{"formula": "TiNbRu2", "sg": "P4/mmm", "xc": "DFT (PBE)", "average volume per atom [A^3/atom]": 15.2}
{"formula": "orthorhombic ordered Cd₀.₅Hg₀.₅S", "sg": "Pca2₁, No. 29", "xc": "r2SCAN meta-GGA", "average volume per atom [A^3/atom]": 25.8}